Calculated properties

When an N atom (in C4H12N, which has no bond to the surface; bonded to 2 H and 2 C; donating 2 H bonds to O) of reacted HNEt2 (turned into C4H12N (with H from the slab, with no bond to the surface)) on α-quartz SiO$_2$(0001) with a geminal silanol surface concentration of 9.7 × 10¹⁴ cm⁻² (surface concentration Γ = 0.70 nm⁻²) is calculated with r2SCAN+rVV10 (remark: other products may be lower), the N-H bond length (min) is 1.02 Å, the N-H bond length (max) is 1.15 Å, the N-C bond distance is 1.48 Å, the minimum d(H···A) for hydrogen bonds donated to O is 1.36 Å and the Δz above the uppermost heavy atom of the adsorbate-free surface is 2.0 Å. When a surface N atom (bonded to 2 H and 2 Si; donating an H bond to N, donating an H bond to O, donating an H bond to S; 2.1 Å below the adsorbate-free surface's top heavy atom) beside reacted MeSO3H (split into CH3O3S (with no bond to the surface) and H (on N)) on amorphous Si$_2$N$_2$O slab with 1.7 NH$_2$/nm², 3.4 OH/nm² and 3.4 NH/nm² on its surface (surface concentration Γ = 0.85 nm⁻²) is calculated with r2SCAN+rVV10 (remark: one small patch, and a learned potential made the glass; the surface is metastable, as it has a lower form; other products may be lower), the N-H bond length (min) is 1.03 Å, the N-H bond length (max) is 1.07 Å, the N-Si bond distance is 1.79 Å, the length of the hydrogen bond donated to nitrogen, measured between H and the acceptor is 2.13 Å, the length of the hydrogen bond donated to sulfur, measured between H and the acceptor is 2.65 Å and the length of the hydrogen bond donated to oxygen, measured between H and the acceptor is 1.59 Å. When a surface N atom (bonded to 2 H and Si, and to Si of the adsorbate; 0.1 Å above the adsorbate-free surface's top heavy atom) beside intact adsorbed SiF4 on Si(100)-(2×1), with one NH2 and one H on each dimer, and every NH2 on the same side of the row (coverage 0.85 per nm²) is calculated with r2SCAN+rVV10, the N-H bond length (min) is 1.02 Å, the N-H bond length (max) is 1.03 Å, the N-Si bond distance is 1.84 Å and the substrate–adsorbate bond distance d(N–Si) is 2.00 Å.